Simulation summary

CuMg2GaSe4 in I-42m, No. 121 was studied in HSEsol, where its computed direct band gap equals 2.21 eV and its theoretical density equals 4.37 g/cm3.

Within r²SCAN, Sc3Ni2Zn9 in Immm is found to have a ρ × λ of 12.8 10⁻¹⁶ Ω m², a best-axis ρλ product of 10.7 10⁻¹⁶ Ω m², a resistivity times electron mean free path along the axis where the product is largest of 15.8 10⁻¹⁶ Ω m² and a current spin polarization P (majority minus minority) of 0.00 %.